First-principles data

With HSEsol, we obtain for Y3Zn2Ga [P-3m1, no. 164] (+1.6% equibiaxial strain in (0001)) a theoretical band gap E_g of 0.00 eV.

With PBEsol+DMFT, we obtain for Nb3TeCl7 [P3m1, no. 156] a largest long-lived d-shell local moment in the paramagnetic state of 0.040 μ_B and a largest equal-time local magnetic moment of any d shell of 1.598 μ_B.